First-principles data

## Sc6Ru5Sn (C2/m), La substituting for Sc (9-fold site), 1 in 12
r2SCAN results
lattice constant a: 8.132 Å
lattice constant b: 13.68 Å
lattice constant c: 4.642 Å
mean distance from the doped site to its 9 nearest neighbours: 2.932 Å
change in volume per atom: 2.950 %

## Ir-Zn-Al compound Ir2ZnAl (No. 225), (110) surface, film thickness 12.7 Å
PBEsol results
surface energy: 2.39 J/m²